{"formula": "InS", "sg": "P-6m2, no. 187", "expt.": "InS (Pnnm): formation enthalpy = -138.1 kJ/mol (298.15 K)", "xc": "r2SCAN+D3(BJ)", "E_form [eV/atom]": -0.76}
{"formula": "Sc2GeO", "sg": "P63/mmc, no. 194", "xc": "PBEsol", "density ρ [g cm⁻³]": 5.068, "mean nearest-neighbour (NN) spacing [Å]": 2.358, "unit-cell edge length a [Å]": 3.176, "c-axis lattice parameter [Å]": 13.39, "mean distance between the oxygen site and the 6 closest atoms [Å]": 2.213}
{"formula": "BiHgOSe", "sg": "C2, no. 5", "xc": "PBEsol", "remark": "without LO-TO splitting", "ω_max(Γ) [cm⁻¹]": 439}
{"formula": "SnNa2K2O4", "sg": "C2/m, no. 12", "xc": "r2SCAN", "average volume per atom [Å3/atom]": 15.9}